DFT results

VW2CN2 (P-6m2, hexagonal), (11-20) surface, 5.7 Å thick | DFT (PBEsol) | work function Φ: 4.61 eV
YMoN3 (C2/c, monoclinic), (0 0 1) surface, 11.5 Å thick | HISS+SOC | computed minimum direct band gap: 2.886 eV